First-principles data

Formula; Symmetry; System; Method; Result; experiment
monoclinic indium sulfide; Cc, No. 9; uniaxial strain ∥ [010]: -1.5%; HSE06; "length of lattice vector a 12.31 angstrom; lattice parameter b 6.903 angstrom; unit cell dimension c 7.452 angstrom; theoretical density 4.049 g/cc; mean nearest-neighbour distance 2.453 angstrom; shortest S nearest-neighbour distance 2.440 angstrom"; unstrained In2S3 (I41/amd): density = 4.63 g/cm³
tetragonal Ta4WZr3; P4/mmm, No. 123; -; PBEsol; heat of formation 0.13 eV/atom; -